DFT results

diamond (C), vacancy–Be complex (VC–BeC), net spin 1 μB at charge -1 and 2 μB at charge -2 by hybrid DFT (HSE06) -> configuration-coordinate difference ΔQ between the q = -1 and q = -2 equilibrium geometries 0.54 amu^½ Å, largest atom displacement on changing charge state, -1/-2 0.14 Å
GaN, vacancy–Zn complex (VGa–ZnGa), net spin 1 μB at charge +1 and 0 μB at charge 0 by hybrid DFT (HSE06) (remark: the same atoms are lower as another defect) -> configuration-coordinate difference ΔQ between the q = +1 and q = 0 equilibrium geometries 1.86 amu^½ Å, largest atom displacement on changing charge state, +1/0 0.14 Å
hexagonal La2O3 (space group #164), N substitutional on O (NO), net spin 0 μB at charge +1 and 1 μB at charge 0, in a metastable form at charge +1 by hybrid DFT (HSE06) (remark: one charge is never the lowest (negative U); a lower electronic state was found) -> configuration-coordinate difference ΔQ between the q = +1 and q = 0 equilibrium geometries 2.80 amu^½ Å, largest atom displacement on changing charge state, +1/0 0.12 Å
an S vacancy near the interface of amorphous HfO2 on monolayer MoS2, 1.5 Å into the monolayer MoS2 from interface 2, at a site bonded to 3 Mo by HSE06+D3(BJ) (remark: one site in one model; a broken-symmetry spin state; this method missed its lab check) -> configuration-coordinate difference ΔQ between the -1 and -2 charge states 1.6 amu^½ Å